[LDA on r²SCAN+rVV10 geometries] a free-standing (100) film of 6 cation layers cut from polar orthorhombic (Pca21) ZrO2, polar axis c, 1×2 cell, bare, doped with 1 Ta for Zr and 1 N for O per 51 Å² cell, dopants in the middle layers (remark: not checked against measurements; the doped film is only metastable): solution energy, taking up monoclinic TaON and giving off monoclinic ZrO₂ = 0.682 eV per Ta, absolute change in vacuum-level offset upon doping = 0.03 eV
[r²SCAN on r²SCAN+rVV10 geometries] isolated TiO₂(101) slab of 6 cation layers cleaved from bulk anatase (I41/amd), 2×1 cell, bare, doped with 1 Ta for Ti and 1 N for O per 39 Å² cell, dopants in the middle layers (remark: not checked against measurements): solution energy (taking up monoclinic TaON and giving off rutile TiO2) = 0.472 eV per Ta, absolute change in vacuum-level offset upon doping = 0.00 eV